Simulation summary

amorphous InGaZnO4 of low density (5.53 g/cm³), O atom (neighbours Ga at 1.91 Å (which has 5 O), Zn at 2.01 Å (4 O), Zn at 2.03 Å (4 O), Zn at 2.19 Å (5 O)), defect-free, quenched sample 5 | HSE06 ΔSCF on r2SCAN geometries (remark: not checked against measurements; a learned potential made the glass) | O 1s core-level shift (CLS) from the mean O binding energy in the pristine film 0.11 eV